Calculated properties

MnHf (Fd-3m, no. 227), Ta at the Hf position, 1-in-12 replacement
functional: PBEsol
remark: doubtful: two programs disagree under PBEsol
largest local spin magnetic moment μ_spin: 0.562 μB

Ni2P2O7 (nickel diphosphate) (C2/m, no. 12)
functional: LDA
remark: not the ground state
largest local spin magnetic moment μ_spin: 1.614 μB